GGA-PBEsol gives YScTl2Se4 in P2/m an E_f of -1.30 eV per atom.

TM predicts that MgNi2Al in P4/mmm (remark: doubtful: it includes the strain energy of another functional's geometry) has an E_f of -0.39 eV per atom.

GGA-PBEsol predicts that Fe3Co in Immm has an E_f of -0.02 eV per atom.

GGA-PBEsol predicts that Ba2ZnO3 in P-3m1 has an E_f of -2.02 eV per atom.

HSE gives Re3Pt12Cu in P4/mmm an E_f of 0.01 eV per atom.

r²SCAN gives La2InTe in Cmcm an E_f of -1.26 eV per atom.

LAK predicts that Ag3Sn4 in P-3m1 (remark: doubtful: it includes the strain energy of another functional's geometry) has an E_f of 0.34 eV per atom.

optB86b-vdW predicts that HgAt2 in I-42d (remark: doubtful: it includes the strain energy of another functional's geometry) has an E_f of -0.32 eV per atom.

HSE predicts that Sr3CaO4 in Pm-3m has an E_f of -2.82 eV per atom.

r²SCAN predicts that BaZnCdGa2 in Imm2 has an E_f of -0.38 eV per atom.

rev-vdW-DF2 gives AlInS3 in R3m an E_f of -0.89 eV per atom.

SevenNet-0 (machine-learned potential) predicts that CdHfPd2 in Fm-3m has an E_f of -0.60 eV per atom.

r²SCAN gives NaAgBaFeV2O8 in P3m1 an E_f of -2.26 eV per atom.

SevenNet-l3i5 (machine-learned potential) gives Sc7BiO4Te8 in I4mm an E_f of -1.66 eV per atom.

MACE-MPA-0 (machine-learned potential) gives Ce2S2Te in I4/mmm an E_f of -1.64 eV per atom.

r²SCAN+rVV10 predicts that ScSbTe3 in Cmc21 (remark: doubtful: it includes the strain energy of another functional's geometry) has an E_f of -0.76 eV per atom.